Simulation summary

formula & system & method & remark & lowest stable charge [e] \\
\hline
rhombohedral lanthanum aluminate & N$_{O}$-Ca$_{La}$ complex & HSE06 & shallow levels aren't counted & -2 \\